Calculated properties

crystal; space group; system; theory; result; lab value
spinel Hf3N4; -; -; GGA-PBEsol; "volumetric mass density 10.84 g/cm3; mean nearest-neighbor separation 2.099 Å; a-axis length 8.984 Å; average Hf-site bond length (first coordination sphere) 2.150 Å"; Hf3N4 (cubic (c-Hf3N4), I-43d): density = 13.06 g/cm³
orthorhombic InSb; No. 63; -; GGA-PBE; "volumetric mass density 6.694 g/cm3; mean nearest-neighbor separation 3.003 Å; a-axis length 6.102 Å; lattice parameter b 6.255 Å; cell length c 18.45 Å; minimum In–neighbor distance d_min 3.051 Å"; InSb (F-43m): density = 5.76 g/cm³ (single crystal)
orthorhombic W2S3Te; No. 44; -; PBE+D3(BJ); "volumetric mass density 8.508 g/cm3; mean nearest-neighbor separation 2.459 Å; a-axis length 3.238 Å; lattice parameter b 25.59 Å; cell length c 5.572 Å; W-site bond length averaged over the 6 nearest neighbours 2.489 Å"; -
purple plague (AuAl2); -; -; GGA-PBE; "volumetric mass density 7.499 g/cm3; mean nearest-neighbor separation 2.623 Å; a-axis length 6.057 Å; Al-site bond length averaged over the 4 nearest neighbours 2.623 Å"; density = 7.5 g/cm³ (C1), a = 5.99 Å (C1 (fluorite or antifluorite type))
tetragonal Co2NiCu; No. 139; -; GGA-PBEsol; "volumetric mass density 9.379 g/cm3; mean nearest-neighbor separation 2.426 Å; a-axis length 3.431 Å; cell length c 7.223 Å; Cu-site bond length averaged over the 12 nearest neighbours 2.469 Å"; -
bulk Janus 3R-MoSSe; -; -; r2SCAN+D3(BJ); "volumetric mass density 6.002 g/cm3; mean nearest-neighbor separation 2.445 Å; Mo-site bond length averaged over the 6 nearest neighbours 2.463 Å"; -
tetragonal HgTe; No. 119; -; GGA-PBEsol; "volumetric mass density 7.881 g/cm3; mean nearest-neighbor separation 2.821 Å; a-axis length 4.612 Å; cell length c 6.503 Å; Hg-site bond length averaged over the 4 nearest neighbours 2.821 Å"; HgTe (F-43m): density = 8.17 g/cm³
orthorhombic ZrSi3O8; No. 65; -; GGA-PBEsol; "volumetric mass density 4.646 g/cm3; mean nearest-neighbor separation 1.813 Å; a-axis length 6.023 Å; lattice parameter b 6.300 Å; cell length c 5.718 Å; Si-site bond length averaged over the 6 nearest neighbours 1.820 Å"; -
trigonal InAl5Sb6; No. 156; -; GGA-PBEsol; "volumetric mass density 4.496 g/cm3; mean nearest-neighbor separation 2.678 Å; a-axis length 4.405 Å; cell length c 21.54 Å; Sb-site bond length averaged over the 4 nearest neighbours 2.697 Å"; -
monoclinic AlScInN3; No. 15; C2 chemical order, 71% hetero-pairs; GGA-PBEsol; "volumetric mass density 5.874 g/cm3; mean nearest-neighbor separation 2.122 Å; a-axis length 5.453 Å; lattice parameter b 9.317 Å; cell length c 5.398 Å; conventional unit-cell parameter β 109.4 °"; -
orthorhombic SrHgO2; No. 62; -; GGA-PBEsol; "volumetric mass density 8.521 g/cm3; mean nearest-neighbor separation 2.290 Å; a-axis length 6.166 Å; lattice parameter b 3.423 Å; cell length c 11.83 Å; Hg-site bond length averaged over the 4 nearest neighbours 2.312 Å"; -
Ta3Zr2C3Si2; R3m; -; GGA-PBEsol; "volumetric mass density 9.694 g/cm3; mean nearest-neighbor separation 2.310 Å; a-axis length 3.198 Å; cell length c 47.45 Å; Zr-site bond length averaged over the 3 nearest neighbours 2.253 Å"; -